Computed values

Crystal  Case  Method  Remark  ⁷¹Ga quadrupolar coupling constant C_Q [MHz]
amorphous InGaZnO4  Ga atom (bonded to 4 O at 1.84 to 1.90 Å), defect-free, quenched sample 4  HSE06 on r2SCAN geometries  such values missed their lab check; a learned potential made the glass  -20.1